Q: What does LDA on r2SCAN+rVV10 geometries give for a freestanding (110)-oriented tetragonal HfO2 (P42/nmc) thin film with a thickness of 6 cation layers (indexed on a 3.6 × 3.6 × 5.2 Å cell, with 1 NH3 taken up on each face per 26 Å² cell) (remark: not checked against measurements)?
A: The parent bulk phase energy with the monoclinic (P21/c) bulk set to zero is 114.6 meV per cation.

Task: estimate the r2SCAN on r2SCAN+rVV10 geometries result for a freestanding (111)-oriented nonpolar Pbcn ZrO2 thin film with a thickness of 8 cation layers (indexed on a 5.0 × 5.6 × 5.2 Å cell, bare) (remark: not checked against measurements).
Answer: parent bulk phase energy with the monoclinic (P21/c) bulk set to zero 125.9 meV per cation

Q: What does LDA on r2SCAN+rVV10 geometries give for a free-standing Hf0.5Zr0.5O2 slab (parent phase: polar orthorhombic Pca21, orientation: (111), cation layers: 5) (polar axis c, Hf and Zr in alternate planes, with 2 × (F⁻ added on the positive face and O replaced by F on the negative face) per 45 Å² cell) (remark: not checked against measurements)?
A: The parent bulk phase energy with the monoclinic (P21/c) bulk set to zero is 43.3 meV per cation.